First-principles data

1. AlH2Cl adsorbed on Mo(110): detailed balance with unit sticking on r²SCAN+rVV10//rev-vdW-DF2 (remark: the same calculation in rev-vdW-DF2 missed its lab check on binding energies; some starts fell apart, so it may be short-lived) log10 of the thermal desorption rate constant k_des in s⁻¹ at 200 °C -19.5, log10 of the thermal desorption rate constant k_des in s⁻¹ at 300 °C -13.3, log10 of the thermal desorption rate constant k_des in s⁻¹ at 400 °C -8.9